## NaMgBO3 in C2/c
HSE06 hybrid DFT results
calculated VBM–CBM gap: 5.54 eV

## Sc2TiO5 in Cmcm
r2SCANh results
calculated VBM–CBM gap: 4.59 eV